{"compound": "tantalum disilicide", "space_group": "No. 180", "system": "interstitial rhodium", "method": "r2SCAN", "q_Bader(Rh) [e]": -2.57, "atomic magnetic moment of rhodium [μ_B]": 0, "relaxation volume ΔV_rel [Å^3]": 21.2, "d_min(Rh-Si) [Å]": 2.19, "d_min(Rh-Ta) [Å]": 2.74}